compound  symmetry  case  theory  remark  result  measured
Na3CuSc2In2S8  P2/m  (102) surface, slab: large  the study of adsorption in HSE06+D4 (starting from r²SCAN+rVV10's structures)  -  HSE06-D4 adsorption energy of CO -0.59 eV  -
Lu7TlGe4O20  P1  -  r²SCAN  -  mass density 8.21 g/cm^3; signed distance to the hull of all other phases (positive above) 18 meV per atom; cohesive energy 6.17 eV per atom  -
TeO2  P21/c  (010) surface  r²SCAN  -  γ_surf 0.4 J/m^2  -
ZnLa2O4  Cmce  -  r²SCAN  -  net spin moment 0.0 Bohr magnetons per atom  -
LiIr  P-6m2  -  r²SCAN+rVV10  -  mass density 12.59 g/cm^3; cohesive energy 4.81 eV per atom; total density of states (TDOS) at EF 0.53 per eV per atom  -
zinc germanium phosphide  R3m  -  r²SCAN+rVV10  -  calculated Eg 0.0 eV  ZnGeP2 (chalcopyrite, I-42d): band gap = 2.2 eV (0 K, direct)
BiNb2S4  Pmc21  -  r²SCAN+rVV10  -  mass density 5.33 g/cm^3; signed distance to the hull of all other phases (positive above) 54 meV per atom; cohesive energy 5.11 eV per atom; total density of states (TDOS) at EF 0.45 per eV per atom  -
PbLi2O2  C2/c  -  r²SCAN  -  V/N 12 A^3/atom  -
(21-31) ArHgXe34 surface  P-6m2  -  r²SCAN+rVV10  -  γ_surf 0.1 J/m^2  -
(100) BiBaTlTeO6 surface  F-43m  -  r²SCAN+rVV10  -  γ_surf 0.9 J/m^2  -
Ta2Al3Gd4TlO16  P2_1/c  -  r²SCAN+rVV10  the magnetic order is undecided  largest site-resolved magnetic moment 6.86 Bohr magnetons; Js 0.00 T; lowest energy among non-FM spin configurations, referenced to FM -2 meV per magnetic atom  -
Ti6Hf2ScN11  Cm  He interstitial  r²SCAN  -  binding energy (BE) of one additional He atom -0.83 eV; V(host + one He atom) − V(host) 1.9 Å³; change in total magnetic moment of the cell on adding one He atom 0.00 Bohr magnetons  -
Sn4Sr2Ba3O13  Cmcm  -  r²SCAN+rVV10  -  mass density 6.69 g/cm^3; signed distance to the hull of all other phases (positive above) 14 meV per atom; cohesive energy 5.39 eV per atom  -
ordered In0.25Al0.75P  Pmc2_1  -  r²SCAN  -  ΔEf -0.6 eV per atom  -
GaRu3Y2  R-3m  -  r²SCAN  -  V/N 18 A^3/atom  -
RhBi8Ag7Cs16Cl48  Fm-3m  -  HSEsol  -  V/N 31 A^3/atom  -
bismuth oxide  R3  -  r²SCAN  -  ΔEf -1.3 eV per atom  Bi2O3 (P21/c): formation enthalpy = -577 kJ/mol (298 K)
Y5CSe4  I4/m  -  r²SCAN  -  modulus of rigidity (G) 50 GPa; tensile modulus 125 GPa  -
Al3CoO6  Cm  -  r²SCAN  -  ΔEf -2.8 eV per atom  -
Cu2Ga2SF6  Fd-3m  -  r²SCAN  -  mass density 5.00 g/cm^3; cohesive energy 3.96 eV per atom  -
N3H12CsSn4F12  P1  -  r²SCAN  -  self-trapped hole (STH) binding energy 1.26 eV; self-trapped hole level depth 3.06 eV  -
Zn2Ag2Sc3  I4mm  neutral Zn monovacancy, zinc chemical potential at its upper limit  r²SCAN  -  defect formation energy 1.2 eV  -
Nb3SrCl3F6  C2/m  -  r²SCAN  -  ΔEf -2.8 eV per atom  -
Cs2GeSb2  C2/c  start: r²SCAN  GW (G0W0@r²SCAN)  -  calculated Eg 1.4 eV  -
GaRhCoSc  F-43m  -  r²SCAN  -  V/N 14 A^3/atom  -
neodymium aluminate perovskite  R-3c  -  r²SCAN  -  modulus of rigidity (G) 130 GPa; tensile modulus 322 GPa  -
Al2BeMgBaN4  I4/m  -  r²SCAN  -  mass density 4.40 g/cm^3; signed distance to the hull of all other phases (positive above) 88 meV per atom; cohesive energy 4.96 eV per atom  -
Li18Cd11Sn9SbHS39  P1  -  r²SCAN  -  V/N 23 A^3/atom  -
W2TeI2  Cmcm  -  optB86b-vdW  -  net spin moment 0.0 Bohr magnetons per atom  -
Ta6FeIr  Pm-3  (111) surface  r²SCAN  -  Ead (intact CH4, r2SCAN) -0.27 eV  -
BiYSeS2  R3m  -  rev-vdW-DF2  -  net spin moment 0.0 Bohr magnetons per atom  -
CaHf6C5Bi2  R-3m  -  r²SCAN  the magnetic order is undecided  net spin moment 0.1 Bohr magnetons per atom  -